{"compound": "Mg2 O6 Sn1 Zr1", "space_group": "No. 123", "method": "MACE-MPA-0 (machine-learned potential)", "formation energy per atom [eV/atom]": -2.1}
{"compound": "Mo3 Re1 S6 Se2", "space_group": "No. 156", "method": "TPSS", "remark": "doubtful: it includes the strain energy of another functional's geometry", "formation energy per atom [eV/atom]": -0.6}
{"compound": "Ti2HgN2", "space_group": "P4mm", "method": "GGA-PBE", "formation energy per atom [eV/atom]": -0.8}
{"compound": "Al1 Ga3 Sb5 Tl1", "space_group": "No. 160", "method": "BLYP+D3(BJ)", "formation energy per atom [eV/atom]": -0.1}
{"compound": "Pb3SnO4", "space_group": "I4mm", "method": "LDA", "remark": "doubtful: it includes the strain energy of another functional's geometry", "formation energy per atom [eV/atom]": -1.4}
{"compound": "Ge1 Ni1 Pt1", "space_group": "No. 119", "method": "r2SCAN+rVV10", "remark": "doubtful: it includes the strain energy of another functional's geometry", "formation energy per atom [eV/atom]": -0.3}
{"compound": "Au2CuInSn4", "space_group": "P2/m", "method": "r²SCAN", "formation energy per atom [eV/atom]": 0.0}
{"compound": "Ag1 Bi1 O2", "space_group": "No. 12", "method": "GGA-PBE", "remark": "doubtful: it includes the strain energy of another functional's geometry", "formation energy per atom [eV/atom]": -0.7}
{"compound": "Al2 In1 O6 Y1", "space_group": "No. 155", "method": "GGA-PBE", "formation energy per atom [eV/atom]": -2.7}
{"compound": "Al2 Pt1 Ta1", "space_group": "No. 139", "method": "GGA-PBE", "remark": "doubtful: it includes the strain energy of another functional's geometry", "formation energy per atom [eV/atom]": -0.3}
{"compound": "Cd2 Cr1 Pt2 Ru1", "space_group": "No. 160", "method": "GGA-PBE", "remark": "doubtful", "formation energy per atom [eV/atom]": 0.3}
{"compound": "Sr4FeNbO8", "space_group": "Cmmm", "method": "PBE+U", "formation energy per atom [eV/atom]": -3.0}